DFT results

| formula | system | functional | average in-plane Young's modulus Y_2D [N/m] |
|---|---|---|---|
| SnS2 | freestanding sheet | PET-OMAD-S+D3(BJ) (machine-learned potential) | 66.82 |
| GeSb2Te4 | freestanding sheet | PET-MAD-S 1.6 (machine-learned potential) | 68.86 |
| ordered WSe1.5S0.5 | freestanding sheet | CHGNet 0.3.0 (machine-learned potential) | 70.43 |
| GaS | freestanding sheet | PET-OMat-S+D3(BJ) (machine-learned potential) | 79.47 |
| Sb2Te3 | freestanding sheet | PBEsol | 58.37 |
| MoTe2 | freestanding sheet | PBE | 78.53 |
| BiSbSeTe2 | sheet | LDA | 60.30 |
| CrSe2 | freestanding sheet | MACE-MPA-0 (machine-learned potential) | 20.42 |